Calculated properties

Compound	Symmetry	Case	Functional	Remark	Mean rate of pure mass-difference scattering of phonons by defects at 1.5 THz [ns⁻¹]
ZnInGaO4	R3m	Be on Zn's site, ordered model, neutral, 1e20 defects/cm³	PBEsol (partly with r2SCAN force constants) + T-matrix and Boltzmann transport	the same calculation in r2SCAN missed its lab check; the real, disordered material conducts heat much less well	0.37